Simulation summary

With r2SCAN+rVV10, we obtain for AgIn₂₄As₇Se₄₈ (P1) a net spin moment of 0.00 Bohr magnetons per atom.
Calculations on Fe₄Ga (I4/m) with r2SCAN yield a formation enthalpy of -0.04 eV/atom.